Computed values

MgZn3SSe3 (Pm), +1% biaxial strain in the (001) plane by MACE-MPA-0 (machine-learned potential) -> energy relative to the unstrained cell 0.932 meV/atom, mean in-plane stress, positive in tension 0.626 GPa